Calculated properties

silver phosphide (Ag2P3) [C2/m]
functional: HSE06
calculated least direct gap: 1.55 eV
calculated band gap with spin-orbit coupling: 1.01 eV

silver gold aluminum telluride (AgAuAl2Te4) [I-4]
functional: HSE06
calculated least direct gap: 1.61 eV
calculated band gap with spin-orbit coupling: 1.42 eV
calculated least direct gap with spin-orbit coupling: 1.42 eV

lithium scandium vanadium oxide (LiScVO4) [Imma]
functional: HSE06
calculated least direct gap: 3.03 eV

cesium lutetium fluoride (CsLu2F8) [Cmmm]
functional: HSE06
calculated least direct gap: 3.57 eV

actinium copper cobalt oxide (Ac2CuCoO6) [C2/m]
functional: HSE06
calculated least direct gap: 2.06 eV
calculated band gap with spin-orbit coupling: 1.22 eV

C7H7BrN2S [P-1]
functional: r²SCAN+rVV10
calculated least direct gap: 3.54 eV

lithium chromium protactinium oxide (Li2Cr2PaO7) [Cm]
functional: HSE06
calculated least direct gap: 1.76 eV
calculated band gap with spin-orbit coupling: 1.64 eV

nickel titanium oxide (NiTiO3) [P1]
functional: HSE06
calculated least direct gap: 2.92 eV

sodium tin fluoride (Na4Sn3F10) [C2/c]
functional: HSE06
calculated least direct gap: 4.62 eV
calculated band gap with spin-orbit coupling: 4.21 eV
calculated least direct gap with spin-orbit coupling: 4.61 eV

MgAsS2Br [C2/m]
functional: HSE06
calculated least direct gap: 2.14 eV
calculated band gap with spin-orbit coupling: 2.12 eV

NaCoAsO4 [R-3]
functional: HSE06
calculated least direct gap: 4.05 eV

Sb3O4F [P2/c]
functional: HSE06
calculated least direct gap: 3.93 eV
calculated band gap with spin-orbit coupling: 3.69 eV
calculated least direct gap with spin-orbit coupling: 3.90 eV

RbC2N7O6 [P-1]
functional: HSE06
calculated least direct gap: 3.90 eV
calculated band gap with spin-orbit coupling: 3.90 eV

scandium technetium oxide (Sc5Tc2O12) [C2/m]
functional: HSE06
calculated least direct gap: 1.68 eV

cadmium nickel fluoride (CdNiF5) [C2/c]
functional: HSE06
calculated least direct gap: 3.23 eV

hexagonal Rb2MnF6
functional: HSE06
calculated least direct gap: 5.78 eV

silver copper gold fluoride (Ag2CuAuF6) [P-1]
functional: HSE06
calculated least direct gap: 2.62 eV
calculated band gap with spin-orbit coupling: 2.56 eV

radium aluminum hydride (RaAlH5) [Pna21]
functional: HSE06
calculated least direct gap: 4.00 eV
calculated band gap with spin-orbit coupling: 3.76 eV
calculated least direct gap with spin-orbit coupling: 4.00 eV

potassium cerium vanadium oxide (KCeVO5) [C2/c]
functional: r²SCAN
calculated least direct gap: 2.31 eV

K3IrF6 [P21/c]
functional: r²SCAN
calculated least direct gap: 3.15 eV
calculated band gap with spin-orbit coupling: 2.80 eV

C4H8Cl2GeO2 [C2/c]
functional: r²SCAN+rVV10
calculated least direct gap: 4.67 eV

Fr2Li3GaO4 [Ibam]
functional: HSE06
calculated least direct gap: 4.81 eV
calculated band gap with spin-orbit coupling: 4.72 eV
calculated least direct gap with spin-orbit coupling: 4.72 eV

UNCl [C2/m]
functional: HSE06
calculated least direct gap: 1.37 eV

cerium hafnium fluoride (CeHfF7) [P21]
functional: HSE06
calculated least direct gap: 4.80 eV